Simulation summary

According to r2SCAN+rVV10, HfO2:Y,Sc (antipolar Pbca, Y = 6.25% of cations, Sc = 6.25% of cations, compensating V_O = 3.12% of O sites) (fully relaxed Hf28Y2Sc2O62 supercell, one special quasi-random structure) has a mean net Bader charge of Y of 2.26 e, a mean net Bader charge of Hf of 2.72 e, a mean net Bader charge of Sc of 2.13 e and a mean net Bader charge of O of -1.37 e.